Computed values

r2SCAN+rVV10 run on fluorinated monoclinic ZrO2(001) carrying 7.5 μ-F per nm², after 3.7 HF per nm² have adsorbed, surface unit cell of 1.07 nm² (remark: from a provisional projection) finished: average O-Zr back-bond ICOHP before surface modification (bonds that stay intact, surface O that receives 1 added H) = -6.77 eV, mean ICOHP of the intact O–Zr back bonds after modification, for surface O bonded to 1 added H = -4.42 eV